Simulation summary

anatase TiO2 co-doped with 1 Y on Ti and 1 F on O sites per 16 formula units, zero-stress geometry in Pm, lowest-energy atomic arrangement found, directions of the perfect anatase cell, taking a ≤ b by LDA (remark: not checked against measurements; its symmetry isn't settled; includes local shifts around the defects) => average polar displacement of Ti along a 0.000 Å, mean polar displacement Δ_Ti along b 0.004 Å, polar displacement parallel to c averaged over titanium sites 0.023 Å
perovskite-type SrTiO3, (110) film clamped to the lattice of BaSnO3, space group Cc, pseudocubic axes a ≤ b by LDA (remark: not checked against measurements; omits the quantum motion that keeps real SrTiO3 non-polar) => average polar displacement of Ti along a 0.113 Å, mean polar displacement Δ_Ti along b 0.113 Å, polar displacement parallel to c averaged over titanium sites 0.190 Å
TiO2 in the rutile structure with Ti partially replaced by Al and Ta (1 and 1, respectively, in 8 formula units), (101) epilayer commensurately strained on IrO2, most stable atomic arrangement identified, sp. gr. P1, crystallographic axes of ideal rutile by r2SCAN+rVV10 (remark: not checked against measurements; for one orientation of the dopants; undoped rutile TiO2 comes out much too soft; includes local shifts around the defects) => average polar displacement of Ti along a 0.019 Å, mean polar displacement Δ_Ti along b 0.018 Å, polar displacement parallel to c averaged over titanium sites 0.033 Å, formal-charge ionic polarization 6.8 μC cm⁻²
rutile TiO2 with 2 La for Ti and 2 Cl for O in 8 formula units, lowest arrangement found, stress-free, space group P1, the ideal rutile cell's axes a ≤ b by LDA (remark: not checked against measurements; the rutile cell is probably only metastable; the rutile cell is partly reconstructed; undoped rutile TiO2 comes out much too soft; includes local shifts around the defects) => average polar displacement of Ti along a 0.082 Å, mean polar displacement Δ_Ti along b 0.074 Å, polar displacement parallel to c averaged over titanium sites 0.084 Å, formal-charge ionic polarization 17.4 μC cm⁻²
(La, F) co-doped rutile TiO2 with 1 La replacing Ti and 1 F replacing O in 16 formula units, most stable configuration found, cell and ions fully relaxed, Cm symmetry, ideal rutile axes (a ≤ b) by LDA (remark: not checked against measurements; the rutile cell is partly reconstructed; the rutile cell can't hold a distortion that may lower it; undoped rutile TiO2 comes out much too soft; includes local shifts around the defects) => average polar displacement of Ti along a 0.039 Å, mean polar displacement Δ_Ti along b 0.012 Å, polar displacement parallel to c averaged over titanium sites 0.000 Å
rutile TiO2, (100) film clamped to the lattice of RuO2, space group Pnn2, the ideal rutile cell's axes by PBEsol (remark: not checked against measurements; undoped rutile TiO2 comes out much too soft) => average polar displacement of Ti along a 0.000 Å, mean polar displacement Δ_Ti along b 0.000 Å, polar displacement parallel to c averaged over titanium sites 0.183 Å
4-formula-unit SrTiO3 perovskite supercell with 3 Ba substituted for Sr, lowest arrangement found, (111) film at 0% biaxial strain, space group Pm, pseudocubic axes a ≤ b ≤ c by LDA (remark: not checked against measurements; for one orientation of the dopants; omits the quantum motion that keeps real SrTiO3 non-polar; includes local shifts around the defects) => average polar displacement of Ti along a 0.055 Å, mean polar displacement Δ_Ti along b 0.068 Å, polar displacement parallel to c averaged over titanium sites 0.068 Å
anatase TiO2 with 1 In for Ti and 1 V for Ti in 8 formula units, lowest arrangement found, stress-free, space group Cmm2, the ideal anatase cell's axes a ≤ b by r2SCAN+rVV10 (remark: not checked against measurements; includes local shifts around the defects) => average polar displacement of Ti along a 0.000 Å, mean polar displacement Δ_Ti along b 0.000 Å, polar displacement parallel to c averaged over titanium sites 0.006 Å
(Sc, F) co-doped rutile TiO2 with 1 Sc replacing Ti and 1 F replacing O in 8 formula units, lowest-energy configuration found, zero stress, space group Imm2, ideal rutile axes a ≤ b by r2SCAN+rVV10 (remark: not checked against measurements; undoped rutile TiO2 comes out much too soft; includes local shifts around the defects) => average polar displacement of Ti along a 0.031 Å, mean polar displacement Δ_Ti along b 0.031 Å, polar displacement parallel to c averaged over titanium sites 0.000 Å, formal-charge ionic polarization 6.5 μC cm⁻²
rutile TiO2 with 2 Ti replaced by Hf in a supercell of 8 formula units, single SQS, zero stress, space group P1, ideal rutile axes with a ≤ b by LDA (remark: not checked against measurements; undoped rutile TiO2 comes out much too soft; includes local shifts around the defects) => average polar displacement of Ti along a 0.019 Å, mean polar displacement Δ_Ti along b 0.044 Å, polar displacement parallel to c averaged over titanium sites 0.005 Å
perovskite-type BaTiO3, (001) epi film fully strained to SrVO3, SG P4mm, pc axes a ≤ b by PBEsol (remark: not checked against measurements) => average polar displacement of Ti along a 0.000 Å, mean polar displacement Δ_Ti along b 0.000 Å, polar displacement parallel to c averaged over titanium sites 0.320 Å
rutile TiO2, coherent (111) film in the C2 phase at +1% biaxial strain, ideal rutile axes chosen so that a ≤ b by PBEsol (remark: not checked against measurements; undoped rutile TiO2 comes out much too soft) => average polar displacement of Ti along a 0.000 Å, mean polar displacement Δ_Ti along b 0.000 Å, polar displacement parallel to c averaged over titanium sites 0.000 Å, formal-charge ionic polarization 0.1 μC cm⁻²